First-principles data

formula	space group	functional	remark	result
La2GeMoO8	I-4, No. 82	r²SCAN	signs depend on the cell's orientation	electro-optic tensor element r41 -3.62 pm/V; electro-optic tensor element r63 -2.99 pm/V; electro-optic tensor element r51 -0.60 pm/V; electro-optic tensor element r13 -0.37 pm/V
Zn3GaRhO6	R3m	r²SCAN	signs depend on the cell's orientation	electro-optic tensor element r51 -0.49 pm/V; electro-optic tensor element r13 -0.44 pm/V; electro-optic tensor element r33 -0.42 pm/V; electro-optic tensor element r22 -0.22 pm/V
Ge3(PO4)F3	P1, No. 1	r²SCAN	signs depend on the cell's orientation	electro-optic tensor element r13 3.76 pm/V; electro-optic tensor element r31 2.74 pm/V; electro-optic tensor element r62 -2.48 pm/V; electro-optic tensor element r42 2.10 pm/V; electro-optic tensor element r11 -2.09 pm/V; electro-optic tensor element r12 2.00 pm/V
ZnAlON	Pmc21	r²SCAN	signs depend on the cell's orientation	electro-optic tensor element r13 2.61 pm/V; electro-optic tensor element r51 1.83 pm/V; electro-optic tensor element r23 0.50 pm/V; electro-optic tensor element r33 0.16 pm/V; electro-optic tensor element r42 0.07 pm/V
TiRhAs	F-43m, No. 216	r²SCAN	signs depend on the cell's orientation	electro-optic tensor element r41 -0.54 pm/V
MgZn3S4	I-42m, No. 121	r²SCAN	signs depend on the cell's orientation	electro-optic tensor element r63 1.39 pm/V; electro-optic tensor element r41 1.35 pm/V
La2O2(SeO3)	Pc, No. 7	r²SCAN	signs depend on the cell's orientation	electro-optic tensor element r31 2.08 pm/V; electro-optic tensor element r11 1.35 pm/V; electro-optic tensor element r33 1.06 pm/V; electro-optic tensor element r13 0.67 pm/V; electro-optic tensor element r51 0.43 pm/V; electro-optic tensor element r53 0.29 pm/V
BGSe	Pc, No. 7	r2SCAN and r2SCAN+rVV10	signs depend on the cell's orientation	electro-optic tensor element r33 -4.31 pm/V; electro-optic tensor element r23 2.37 pm/V; electro-optic tensor element r51 2.20 pm/V; electro-optic tensor element r13 2.10 pm/V; electro-optic tensor element r42 2.03 pm/V; electro-optic tensor element r53 -1.80 pm/V
AgCdAlTe3	Cm	r2SCAN and r2SCAN+rVV10	signs depend on the cell's orientation	electro-optic tensor element r23 -1.75 pm/V; electro-optic tensor element r51 1.61 pm/V; electro-optic tensor element r42 -1.58 pm/V; electro-optic tensor element r13 1.18 pm/V
MgGa2Te4	I-42m	r2SCAN and r2SCAN+rVV10	signs depend on the cell's orientation	electro-optic tensor element r63 3.81 pm/V; electro-optic tensor element r41 3.37 pm/V
Rb2HgSnTe4	I-42m	r2SCAN and r2SCAN+rVV10	signs depend on the cell's orientation	electro-optic tensor element r41 8.40 pm/V; electro-optic tensor element r63 7.96 pm/V
In4SiS4	Cc, No. 9	r2SCAN and r2SCAN+rVV10	signs depend on the cell's orientation	electro-optic tensor element r11 -8.62 pm/V; electro-optic tensor element r31 -7.26 pm/V; electro-optic tensor element r33 -6.54 pm/V; electro-optic tensor element r21 -3.81 pm/V; electro-optic tensor element r53 -3.14 pm/V; electro-optic tensor element r42 -1.61 pm/V
bismuth magnesium titanate	P1, No. 1	r²SCAN	signs depend on the cell's orientation	electro-optic tensor element r13 1.54 pm/V; electro-optic tensor element r31 1.07 pm/V; electro-optic tensor element r42 0.93 pm/V; electro-optic tensor element r23 -0.72 pm/V; electro-optic tensor element r61 0.69 pm/V; electro-optic tensor element r63 0.48 pm/V
BaAg2GeSe2S2	C2, No. 5	r2SCAN and r2SCAN+rVV10	signs depend on the cell's orientation	electro-optic tensor element r12 4.15 pm/V; electro-optic tensor element r32 -3.62 pm/V; electro-optic tensor element r43 -3.53 pm/V; electro-optic tensor element r61 3.03 pm/V; electro-optic tensor element r22 -1.41 pm/V; electro-optic tensor element r63 -0.96 pm/V
Zr4O5N2	I4cm	r²SCAN	signs depend on the cell's orientation	electro-optic tensor element r13 -0.57 pm/V; electro-optic tensor element r33 -0.40 pm/V; electro-optic tensor element r51 -0.21 pm/V
AgInGeSe4	I-4	r2SCAN and r2SCAN+rVV10	signs depend on the cell's orientation	electro-optic tensor element r41 -5.07 pm/V; electro-optic tensor element r63 -4.60 pm/V; electro-optic tensor element r51 2.97 pm/V; electro-optic tensor element r13 2.61 pm/V
AgAlSeS	Cc, No. 9	r²SCAN	signs depend on the cell's orientation	electro-optic tensor element r51 1.93 pm/V; electro-optic tensor element r42 -1.91 pm/V; electro-optic tensor element r13 1.85 pm/V; electro-optic tensor element r23 -1.72 pm/V; electro-optic tensor element r53 0.43 pm/V; electro-optic tensor element r31 0.32 pm/V
Ta12MoO33	C2, No. 5	r²SCAN	signs depend on the cell's orientation	electro-optic tensor element r61 0.01 pm/V; electro-optic tensor element r52 -0.01 pm/V
zinc(II) selenide	R3m, No. 160	r²SCAN	signs depend on the cell's orientation	electro-optic tensor element r33 -2.75 pm/V; electro-optic tensor element r13 1.29 pm/V; electro-optic tensor element r51 1.26 pm/V; electro-optic tensor element r22 -0.67 pm/V
thallium vanadium sulfide	I-43m, No. 217	r2SCAN and r2SCAN+rVV10	signs depend on the cell's orientation	electro-optic tensor element r41 -1.54 pm/V
CdZn3O4	Pmn21, No. 31	r²SCAN	signs depend on the cell's orientation	electro-optic tensor element r33 -5.56 pm/V; electro-optic tensor element r23 3.23 pm/V; electro-optic tensor element r13 3.22 pm/V; electro-optic tensor element r42 3.02 pm/V; electro-optic tensor element r51 2.94 pm/V
orthorhombic digallium triselenide	Imm2, No. 44	r2SCAN and r2SCAN+rVV10	signs depend on the cell's orientation	electro-optic tensor element r51 5.25 pm/V; electro-optic tensor element r13 4.19 pm/V; electro-optic tensor element r42 -3.09 pm/V; electro-optic tensor element r23 -2.94 pm/V; electro-optic tensor element r33 1.86 pm/V
Al2Si2O5(OH)4	P1, No. 1	r2SCAN and r2SCAN+rVV10	signs depend on the cell's orientation	electro-optic tensor element r61 0.15 pm/V; electro-optic tensor element r32 0.14 pm/V; electro-optic tensor element r21 -0.11 pm/V; electro-optic tensor element r43 -0.08 pm/V; electro-optic tensor element r12 -0.06 pm/V; electro-optic tensor element r31 -0.05 pm/V
Be2Sn2AsP3	C2, No. 5	r²SCAN	signs depend on the cell's orientation	electro-optic tensor element r63 -0.33 pm/V; electro-optic tensor element r22 0.07 pm/V
Ta2Ru3Sn2	R3m, No. 160	r²SCAN	signs depend on the cell's orientation	electro-optic tensor element r33 -2.32 pm/V; electro-optic tensor element r51 1.06 pm/V; electro-optic tensor element r13 0.45 pm/V; electro-optic tensor element r22 0.14 pm/V
Zn8Se7S	F-43m	r²SCAN	signs depend on the cell's orientation	electro-optic tensor element r41 2.37 pm/V
ZnGaAlTe4	I-4, No. 82	r2SCAN and r2SCAN+rVV10	signs depend on the cell's orientation	electro-optic tensor element r41 -4.42 pm/V; electro-optic tensor element r63 -4.27 pm/V; electro-optic tensor element r51 0.76 pm/V; electro-optic tensor element r13 0.62 pm/V
SrAl2Sb2O7	R32, No. 155	r²SCAN	signs depend on the cell's orientation	electro-optic tensor element r11 0.83 pm/V; electro-optic tensor element r41 0.44 pm/V
Ba4Sb2O	I4mm	r2SCAN and r2SCAN+rVV10	signs depend on the cell's orientation	electro-optic tensor element r33 -5.36 pm/V; electro-optic tensor element r51 4.22 pm/V; electro-optic tensor element r13 2.83 pm/V
HfNb(PO4)3	R3c	r²SCAN	signs depend on the cell's orientation	electro-optic tensor element r33 2.93 pm/V; electro-optic tensor element r22 -1.16 pm/V; electro-optic tensor element r13 -0.82 pm/V; electro-optic tensor element r51 -0.08 pm/V
Li8N2Se	I41md, No. 109	r²SCAN	signs depend on the cell's orientation	electro-optic tensor element r13 0.82 pm/V; electro-optic tensor element r33 -0.58 pm/V; electro-optic tensor element r51 0.39 pm/V
Sr3La4O9	Cc	r²SCAN	signs depend on the cell's orientation	electro-optic tensor element r42 0.26 pm/V; electro-optic tensor element r23 0.09 pm/V; electro-optic tensor element r53 -0.09 pm/V; electro-optic tensor element r51 -0.07 pm/V